DFT-r2SCAN gives Nb3B2 (space group P4/mbm, no. 127) a volume of 12.7 Å3/atom.
DFT-r2SCAN predicts that PdP2 (space group C2/c) has a volume of 16.9 Å3/atom.
DFT-r2SCAN predicts that Cd5Au2Ba (space group Immm, no. 71) has a volume of 24.6 Å3/atom.
DFT-r2SCAN gives PtAgO2 (space group P2/m, no. 10) a volume of 13.6 Å3/atom.
DFT-r2SCAN predicts that InZn2CuSe4 (space group I-42m, no. 121) has a volume of 23.6 Å3/atom.
DFT-PBEsol predicts that Ruddlesden-Popper Al2La2SrO7 has a volume of 11.9 Å3/atom.
DFT-r2SCAN predicts that Ga3Fe13 (space group Pm-3m, no. 221) has a volume of 12.0 Å3/atom.
DFT-r2SCAN gives Zn3Sr4Si (space group Pmm2, no. 25) a volume of 30.6 Å3/atom.
DFT-r2SCAN predicts that MgAg2GeTe4 (space group I-4, no. 82) has a volume of 31.9 Å3/atom.
DFT-r2SCAN gives Pt2Rh2Re (space group C2/m, no. 12) a volume of 14.4 Å3/atom.
DFT-r2SCAN predicts that KIrO3 (space group Pm-3m) has a volume of 11.9 Å3/atom.
DFT-PBEsol predicts that TiZrCuS4 (space group Imma, no. 74) has a volume of 18.3 Å3/atom.